Crystal & Space group & System & Method & Remark & Result \\
\hline
indium gallium phosphide (InGa5P6) & R3, rhombohedral & - & DFT-PBEsol & - & harmonic mean of the directional hole effective masses 0.243 m0 \\
palladium manganese sulfide (PdMnS2) & Pmm2, orthorhombic & - & PET-OMat-S (machine-learned potential) & not the ground state & isotropic shear modulus μ (Hill approximation) 12.26 GPa; Hill Young's modulus EH 34.19 GPa; VRH Poisson's ratio 0.395; longitudinal sound velocity vl (polycrystalline) 3.815 km s⁻¹; polycrystalline transverse sound velocity 1.590 km s⁻¹; Debye temperature from elastic wave velocities 199.6 K \\
lead tin oxide (PbSnO2) & P4mm, tetragonal & - & HSE06@PBE & - & computed band-gap energy 1.23 eV \\
Hg4SSe3 & Cm, monoclinic & on the lattice of Cd4SSe3 & mBJ & - & computed band-gap energy 0.18 eV \\